First-principles data

r²SCAN run on amorphous 3:1:1 indium-gallium-zinc oxide, O atom (bonded to 2 In and 1 Zn at 1.91 to 2.12 Å), no defects, quench #6 (remark: such values missed their lab check; a learned potential made the glass) finished: ¹⁷O quadrupolar coupling constant C_Q = 4.28 MHz, asymmetry parameter η of the electric field gradient tensor = 0.47
r²SCAN run on non-crystalline Ga-Zn oxide of metal composition Ga:Zn = 2:1, O atom (neighbours Ga at 1.77 Å (which has 4 O), Ga at 1.85 Å (3 O), Zn at 2.20 Å (5 O); 3.14 Å from the defect) at an O vacancy (charge 0; the missing O was bonded to 2 Ga and 2 Zn; nearest metals Ga at 1.6 Å, Ga at 1.8 Å, Zn at 2.5 Å, Zn at 2.6 Å and Zn at 2.8 Å) (remark: such values missed their lab check; a learned potential made the glass) finished: ¹⁷O quadrupolar coupling constant C_Q = -5.72 MHz, asymmetry parameter η of the electric field gradient tensor = 0.42
HSE06 on r2SCAN geometries run on non-crystalline Ga-Zn oxide of metal composition Ga:Zn = 5:1, O atom (bonded to 2 Ga and 1 Zn; 3.05 Å from the defect) at an O vacancy (charge +2; the missing O was bonded to 2 Ga and 1 Zn; nearest metals Ga at 2.0 Å, Ga at 2.1 Å, Zn at 2.5 Å, Ga at 3.6 Å and Zn at 3.7 Å) (remark: such values missed their lab check; a learned potential made the glass) finished: ¹⁷O quadrupolar coupling constant C_Q = 5.65 MHz
r²SCAN run on non-crystalline In-Ga oxide of metal composition In:Ga = 2:1, O atom (bonded to 3 In and 1 Ga; 2.92 Å from the defect) at an O vacancy (charge 0; the missing O was bonded to 1 In and 2 Ga; nearest metals Ga at 1.7 Å, Ga at 2.0 Å, In at 2.4 Å, In at 2.9 Å and Ga at 3.7 Å) (remark: such values missed their lab check; a learned potential made the glass; it may ionize in a larger cell) finished: ¹⁷O quadrupolar coupling constant C_Q = 3.27 MHz, asymmetry parameter η of the electric field gradient tensor = 0.86
LAK on r2SCAN geometries run on amorphous 5:1:6 indium-gallium-zinc oxide, O atom (bonded to 4 Zn; 3.93 Å from the defect) at interstitial H (charge -1; as H on metal; nearest metals In at 1.8 Å, Ga at 2.2 Å, Zn at 2.6 Å, Zn at 2.7 Å and Ga at 2.9 Å) (remark: such values missed their lab check; a learned potential made the glass; usually not the lowest form at this charge) finished: ¹⁷O quadrupolar coupling constant C_Q = 2.51 MHz
r²SCAN run on amorphous 1:3:6 indium-gallium-zinc oxide, O atom (bonded to 1 In and 4 Zn at 1.96 to 2.60 Å), no defects, quench #5 (remark: such values missed their lab check; a learned potential made the glass) finished: ¹⁷O quadrupolar coupling constant C_Q = 1.35 MHz, asymmetry parameter η of the electric field gradient tensor = 0.67
HSE06 on r2SCAN geometries run on non-crystalline Ga-Zn oxide of metal composition Ga:Zn = 1:2, O atom (bonded to 4 Zn; 4.00 Å from the defect) at interstitial H (charge -1; as a hydroxyl; nearest metals Zn at 2.2 Å, Zn at 2.4 Å, Zn at 2.4 Å, Zn at 2.4 Å and Zn at 2.7 Å) (remark: such values missed their lab check; a learned potential made the glass; metals trap two of the electrons, and in HSE06 such forms are almost never as stable as charge +1; includes a lasting rearrangement of the glass) finished: ¹⁷O quadrupolar coupling constant C_Q = 3.79 MHz
HSE06 on r2SCAN geometries run on amorphous In-Ga-Zn oxide (In:Ga:Zn = 5:1:3), O atom (bonded to 1 In, 2 Ga and 1 Zn at 1.90 to 2.25 Å), defect-free, quenched sample 6 (remark: such values missed their lab check; a learned potential made the glass) finished: ¹⁷O quadrupolar coupling constant C_Q = 1.75 MHz
HSE06 on r2SCAN geometries run on non-crystalline Ga-Zn oxide of metal composition Ga:Zn = 1:1, O atom (bonded to 1 Ga and 3 Zn at 1.85 to 2.28 Å), no defects, quench #4 (remark: such values missed their lab check; a learned potential made the glass) finished: ¹⁷O quadrupolar coupling constant C_Q = 4.51 MHz
HSE06 on r2SCAN geometries run on non-crystalline Ga-Zn oxide of metal composition Ga:Zn = 1:5, O atom (bonded to 4 Zn; 3.04 Å from the defect) at an O vacancy holding one H (charge -1; as H on metal; the missing O was bonded to 4 Zn; nearest metals Zn at 1.6 Å, Zn at 1.7 Å, Zn at 1.7 Å, Zn at 2.2 Å and Zn at 3.5 Å) (remark: such values missed their lab check; a learned potential made the glass; metals trap two of the electrons, and in HSE06 such forms are almost never as stable as charge +1) finished: ¹⁷O quadrupolar coupling constant C_Q = -1.98 MHz
LAK on r2SCAN geometries run on amorphous 3:2:1 indium-gallium-zinc oxide, O atom (bonded to 3 In and 1 Ga; 3.46 Å from the defect) at an O vacancy holding two H (charge +2; as one H on metal and a hydroxyl; the missing O was bonded to 2 In and 2 Ga; nearest metals Ga at 1.7 Å, In at 2.3 Å, In at 2.4 Å, Ga at 2.6 Å and In at 3.5 Å) (remark: such values missed their lab check; a learned potential made the glass) finished: ¹⁷O quadrupolar coupling constant C_Q = 2.58 MHz
r²SCAN run on non-crystalline In-Ga oxide of metal composition In:Ga = 1:1, O atom (bonded to 2 In and 1 Ga; 3.29 Å from the defect) at an O vacancy with one H 2.1 Å away (charge -1; as H on metal; the missing O was bonded to 2 In and 1 Ga; the metals nearest to the vacant site are Ga at 1.6 Å, In at 2.0 Å, In at 2.2 Å, In at 3.7 Å and Ga at 3.7 Å) (remark: such values missed their lab check; a learned potential made the glass; it may ionize in a larger cell; metals trap two of the electrons, and in HSE06 such forms are almost never as stable as charge +1) finished: ¹⁷O quadrupolar coupling constant C_Q = 3.75 MHz, asymmetry parameter η of the electric field gradient tensor = 0.75
r²SCAN run on amorphous form of Ga2O3, O atom (bonded to 3 Ga; 2.97 Å from the defect) at an O vacancy holding one H (charge +1; as H on metal; the missing O was bonded to 3 Ga; nearest metals Ga at 1.7 Å, Ga at 1.9 Å, Ga at 2.8 Å, Ga at 2.9 Å and Ga at 3.2 Å) (remark: such values missed their lab check; a learned potential made the glass) finished: ¹⁷O quadrupolar coupling constant C_Q = 6.23 MHz, asymmetry parameter η of the electric field gradient tensor = 0.41
HSE06 on r2SCAN geometries run on non-crystalline In-Zn oxide of metal composition In:Zn = 5:1, O atom (bonded to 3 In at 2.05 to 2.09 Å), no defects, quench #4 (remark: such values missed their lab check; a learned potential made the glass) finished: ¹⁷O quadrupolar coupling constant C_Q = 5.31 MHz
HSE06 on r2SCAN geometries run on non-crystalline In-Ga oxide of metal composition In:Ga = 3:1, O atom (bonded to 4 In; 2.94 Å from the defect) at interstitial H (charge -1; as a hydroxyl; nearest metals In at 2.6 Å, In at 2.6 Å, In at 3.0 Å, In at 3.0 Å and Ga at 3.2 Å) (remark: such values missed their lab check; a learned potential made the glass; it may ionize in a larger cell; metals trap two of the electrons, and in HSE06 such forms are almost never as stable as charge +1; includes a lasting rearrangement of the glass) finished: ¹⁷O quadrupolar coupling constant C_Q = -2.38 MHz
LAK on r2SCAN geometries run on non-crystalline In-Zn oxide of metal composition In:Zn = 1:2, O atom (bonded to 1 In and 3 Zn; 3.09 Å from the defect) at an O vacancy (charge 0; the missing O was bonded to 2 In and 1 Zn; nearest metals Zn at 1.6 Å, In at 1.7 Å, In at 1.8 Å, In at 3.3 Å and Zn at 3.6 Å) (remark: such values missed their lab check; a learned potential made the glass) finished: ¹⁷O quadrupolar coupling constant C_Q = -2.33 MHz
LAK on r2SCAN geometries run on amorphous In-Ga-Zn oxide (In:Ga:Zn = 2:3:1), O atom (bonded to 4 In; 3.49 Å from the defect) at interstitial H (charge -1; as H on metal; nearest metals In at 1.8 Å, In at 2.1 Å, Ga at 2.7 Å, Ga at 2.8 Å and In at 3.2 Å) (remark: such values missed their lab check; a learned potential made the glass; the structure isn't a minimum in HSE06; usually not the lowest form at this charge; includes a lasting rearrangement of the glass; the sign means little, as η is near 1) finished: ¹⁷O quadrupolar coupling constant C_Q = 1.68 MHz
HSE06 on r2SCAN geometries run on non-crystalline In-Ga oxide of metal composition In:Ga = 1:5, O atom (bonded to 3 Ga; 2.77 Å from the defect) (the lower in coupling of 2 such) at an O vacancy with one H 2.9 Å away (charge -1; as H on metal; the missing O was bonded to 4 Ga; the metals nearest to the vacant site are Ga at 1.4 Å, Ga at 1.5 Å, Ga at 2.4 Å, Ga at 3.5 Å and Ga at 3.8 Å) (remark: such values missed their lab check; a learned potential made the glass; metals trap two of the electrons, and in HSE06 such forms are almost never as stable as charge +1) finished: ¹⁷O quadrupolar coupling constant C_Q = 4.70 MHz
r²SCAN run on amorphous In-Ga oxide (In:Ga = 1:2), O atom (neighbours Ga at 1.84 Å (which has 4 O), Ga at 1.86 Å (4 O), Ga at 1.99 Å (4 O); H at 2.28 Å; 2.28 Å from the defect) at an O vacancy holding one H (charge +1; as H on metal; the missing O was bonded to 3 Ga; nearest metals Ga at 1.7 Å, Ga at 1.9 Å, Ga at 2.2 Å, In at 3.2 Å and Ga at 3.7 Å) (remark: such values missed their lab check; a learned potential made the glass; includes a lasting rearrangement of the glass) finished: ¹⁷O quadrupolar coupling constant C_Q = 6.21 MHz, asymmetry parameter η of the electric field gradient tensor = 0.21
HSE06 on r2SCAN geometries run on amorphous 1:4:1 indium-gallium-zinc oxide, O atom (bonded to 3 Ga at 1.88 to 1.94 Å), no defects, quench #6 (remark: such values missed their lab check; a learned potential made the glass) finished: ¹⁷O quadrupolar coupling constant C_Q = 4.81 MHz
LAK on r2SCAN geometries run on low-density amorphous structure of InGaZnO4 at 4.75 grams per cubic centimetre, O atom (bonded to 1 In, 1 Ga and 1 Zn; 3.79 Å from the defect) at an O vacancy with one H 4.1 Å away (charge +1; as H on metal; the missing O was bonded to 2 Ga and 1 Zn; the metals nearest to the vacant site are Zn at 2.0 Å, Ga at 2.5 Å, Ga at 3.3 Å, In at 3.6 Å and In at 3.7 Å) (remark: such values missed their lab check; a learned potential made the glass; includes a lasting rearrangement of the glass) finished: ¹⁷O quadrupolar coupling constant C_Q = 3.41 MHz
r²SCAN run on non-crystalline In-Zn oxide of metal composition In:Zn = 1:1, O atom (bonded to 3 In and 1 Zn; 3.64 Å from the defect) at an O vacancy with one H 2.3 Å away (charge -1; as H on metal; the missing O was bonded to 1 In and 3 Zn; the metals nearest to the vacant site are In at 1.9 Å, Zn at 2.0 Å, Zn at 2.2 Å, Zn at 2.2 Å and In at 3.0 Å) (remark: such values missed their lab check; a learned potential made the glass; it may ionize in a larger cell; metals trap two of the electrons, and in HSE06 such forms are almost never as stable as charge +1) finished: ¹⁷O quadrupolar coupling constant C_Q = 2.39 MHz, asymmetry parameter η of the electric field gradient tensor = 0.18
HSE06 on r2SCAN geometries run on amorphous 1:2:1 indium-gallium-zinc oxide, O atom (bonded to 2 In and 1 Ga at 1.80 to 2.11 Å), no defects, quench #7 (remark: such values missed their lab check; a learned potential made the glass) finished: ¹⁷O quadrupolar coupling constant C_Q = 5.46 MHz
LAK on r2SCAN geometries run on amorphous 4:1:1 indium-gallium-zinc oxide, O atom (bonded to 3 In and 1 Ga; 3.18 Å from the defect) at interstitial H (charge -1; as H on metal; nearest metals Zn at 1.6 Å, In at 2.4 Å, Ga at 2.9 Å, In at 3.0 Å and In at 3.0 Å) (remark: such values missed their lab check; a learned potential made the glass; usually not the lowest form at this charge) finished: ¹⁷O quadrupolar coupling constant C_Q = 2.34 MHz